DFT results

With HSE06, we obtain for Ge_Si–B_C in 4H-SiC (P63mc) (4H polytype, charge +1, spin 1, on the hexagonal site of Si and the quasi-cubic site of C, about C1 symmetry, nucleus: Si with 3 C at 1.87 to 1.88 Å and 1 B at 2.00 Å, 2.0 Å from the atom with the most spin) (remark: the ground state is unsure; the isotropic part lacks core polarization) a ²⁹Si A-tensor principal component of least magnitude of -13.2 MHz, an intermediate-magnitude principal value of the ²⁹Si hyperfine tensor of 13.3 MHz and a silicon-29 hyperfine interaction along the principal axis of strongest coupling of 13.8 MHz.